With MVS, we obtain for cadmium titanate (CdTiO3) [Pnma] a median energy of the optical transitions of 5.737 eV. Calculations on Sn3HfS3Se5 [P3m1] with r²SCAN+rVV10 yield a median energy of the optical transitions of 4.905 eV. With PBEsol, we obtain for Sr2LuSbO6 [C2/m] a median energy of the optical transitions of 8.682 eV. Calculations on Zn3Al2S5Se [R3] with r2SCAN yield a median energy of the optical transitions of 6.883 eV.